Computed values

Calculations on Ba2Au in C2/m with r2SCAN meta-GGA yield a calculated VBM–CBM gap of 0.00 eV.
With AM05, we obtain for Al4As3Sb in R3m a calculated VBM–CBM gap of 0.68 eV.
With HISS, we obtain for GaGe2Sb in I-42d (remark: doubtful) a calculated VBM–CBM gap of 0.75 eV.
Calculations on Y3HfO in Pm-3m with r2SCAN meta-GGA yield a calculated VBM–CBM gap of 0.00 eV.
Calculations on MoN2F4 in P-1 (+0.8% strain applied along the [100] axis) with HSE06 hybrid DFT yield a calculated VBM–CBM gap of 2.18 eV.
Calculations on Ca2VAsO7 in Cm (+0.5% uniaxial strain along [100]) with r2SCAN meta-GGA yield a calculated VBM–CBM gap of 3.96 eV.
With PBEsol+D3, we obtain for Na3LiH4Se4 in P1 a calculated VBM–CBM gap of 2.63 eV.
With HSEsol, we obtain for Si5C in P3m1 (pressure: 2 GPa) a calculated VBM–CBM gap of 0.00 eV.
As measured, WSi2 (hexagonal, P6222) has a band gap of 0.4 eV (film, resistivity vs temperature). Calculations on C40 WSi2 with r2SCAN meta-GGA (remark: doubtful: the gap is so narrow that the bands may be crossed or inverted) yield a calculated VBM–CBM gap of 0.12 eV.
Calculations on Sr2SnF8 in C2/m with HSE06 hybrid DFT yield a calculated VBM–CBM gap of 6.93 eV.
Calculations on Hf4SnPN2 in P-6m2 with HISS yield a calculated VBM–CBM gap of 0.00 eV.
With HSE06 hybrid DFT, we obtain for CdZn5O6 in P31m (on the lattice of MgZn5O6) a calculated VBM–CBM gap of 2.20 eV.
With HSE06 hybrid DFT, we obtain for Zr3S4Se2 in Cm a calculated VBM–CBM gap of 1.43 eV.
With optB88-vdW, we obtain for Ca2Ag3Ga in Cm a calculated VBM–CBM gap of 0.00 eV.
With DD-r²SCANH+SOC, we obtain for Sn6SiO8 in F-43m a calculated VBM–CBM gap of 2.80 eV.
Calculations on Al4NP2As in Pmm2 (-0.5% strain applied along the [001] axis) with HLE17 yield a calculated VBM–CBM gap of 1.52 eV.